First-principles data

diamond cubic Si in Fd-3m, Ta on Si's site, neutral, 1 unpaired electron
functional: HSE06 hybrid DFT
remark: rough, as its electronic state depends on the k-points
Ta-Si bond length (4 nearest Si atoms): 2.50 Å
stretching force constant between tantalum and each of its 4 nearest silicon atoms: 10.2 eV/Å²

4H-SiC, Ta at the C position, 4H polytype, quasi-cubic (k) C site, charge +1, Ta relaxed off the site
functional: HSE06 hybrid DFT
remark: from a small supercell, whose images affect the defect strongly
Ta–Si distance for the 3 nearest Si atoms among the neighbors of Ta and of its initial site: 2.28 Å
longitudinal force constant between Ta and each of the 3 nearest Si atoms neighboring it or its starting site: 20.6 eV/Å²
shortest Ta–C distance among the neighbors of Ta and of its initial site: 2.36 Å
Ta–C bond-stretching force constant (closest C atom among the neighbours of Ta and of its original site): 6.3 eV/Å²
interatomic distance from Ta to each of its 2nd to 3rd nearest C among the neighbours of Ta and of its original site: 2.37 Å
spring constant for stretching between tantalum and each of the 2nd through 3rd closest carbon atoms adjacent to it or to its initial position: 5.2 eV/Å²

zinc-blende GeSi in F-43m, no. 216, Ta at the Si position, ordered model, charge +1, Ta relaxed off the site, like an interstitial beside a vacancy
functional: DFT (PBEsol)
remark: from a small supercell, whose images affect the defect strongly
shortest Ta–Si distance among the neighbors of Ta and of its initial site: 2.49 Å
interatomic distance from Ta to each of its 2nd to 3rd nearest Si among the neighbours of Ta and of its original site: 2.56 Å
Ta–Ge distance for the 2 nearest Ge atoms among the neighbors of Ta and of its initial site: 2.61 Å
Ta–Ge distance for the 3rd nearest Ge atom among the neighbors of Ta and of its initial site: 2.63 Å
tantalum–germanium separation for the 4th to 6th nearest Ge atoms in the combined coordination environment of Ta and its original site: 2.94 Å
interatomic distance between Ta and the 7th nearest of the germanium atoms neighboring it or its starting position: 4.40 Å